{"formula": "InGaAlAs3", "sg": "P3m1", "case": "(11-20) surface, 4.2 Å film", "xc": "DFT-PBE", "E_surf [J/m^2]": 0.4}